Computed values

ordered ZrTe1.5Se0.5 (Cm, #8) by PBEsol → mean density of states in a window of roughly ±0.4 eV centred on E_F 0.306 states/eV per atom, arithmetic mean of the Voigt and Reuss shear moduli 39.48 GPa, VRH Young's modulus 100.5 GPa, highest Gamma-point phonon wavenumber of the calculated cell 224.0 cm^-1, mixing enthalpy with respect to C2/m ZrTe2 and C2/m ZrSe2 -7.602 meV per atom, VRH Poisson's ratio 0.273
Ti4Fe3Ni (Pmmm, #47), Ti-site Zr (next to 8 Fe), substituted fraction x = 1/16 by r²SCAN+SOC → mean density of states in a window of roughly ±0.4 eV centred on E_F 0.731 states/eV per atom